{"formula": "anatase TiO2 with 1 Dy for Ti and 1 Ta for Ti in 16 formula units", "case": "lowest arrangement found, stress-free, space group P1, the ideal anatase cell's axes a ≤ b, single domain at 0 K and fixed strain", "xc": "DFT-LDA", "remark": "the same calculation in r2SCAN+rVV10 missed its lab check; a very soft mode makes the permittivity uncertain along one axis; the cell is polar, so this may be a frozen ferroelectric's response", "average static dielectric constant": 61.6, "static dielectric constant ε0 in the a direction": 110, "static εr along b": 49.1, "total (ionic + electronic) dielectric constant in the c direction": 25.4}
{"formula": "2H-MoS2 (P63/mmc) with I on 1% of the S sites (3.7×10²⁰ cm⁻³)", "case": "bulk layered crystal, periodic array of neutral dopants, at the undoped r2SCAN+rVV10 lattice", "xc": "r2SCAN+rVV10", "remark": "not checked against measurements", "average relative change in lattice parameter for an unconstrained cell [%]": 0.217, "stress-free strain along c [%]": 0.458, "basal-plane strain upon cell relaxation [%]": 0.096, "linear lattice strain per unit dopant concentration [Å³]": 5.88, "calculated shift in band-gap energy when only the dopants' lattice strain is included [eV]": 0.023}
{"formula": "h-boron nitride", "sg": "P63/mmc", "case": "N-O pair (NB–ON), at the measured lattice, charge 0, Cs symmetry, atom: the defect's O, with 2 B as neighbours", "xc": "GGA-PBEsol", "Einstein frequency along the stiffest axis (all other atoms fixed) [cm^-1]": 917}
{"formula": "heavily germanium-doped BAs (F-43m, 2.3×10²¹ dopant atoms/cm³ on 6.25% of the boron sites)", "case": "periodic array of neutral dopants, at the undoped r2SCAN lattice, no spin-orbit coupling", "xc": "TASK on r2SCAN geometries", "remark": "not checked against measurements", "valence-band shift ΔEv relative to the undoped crystal, aligned at the host cores [eV]": -0.055, "Bloch spectral weight of the VB edge [%]": 98, "Ge character at the top of the valence band [%]": 3.9, "change in CBM energy due to doping, with the host atom cores as reference [eV]": -0.231, "retained spectral weight at the conduction band minimum (CBM) [%]": 94, "proportion of the CBM wavefunction residing on Ge [%]": 9.3}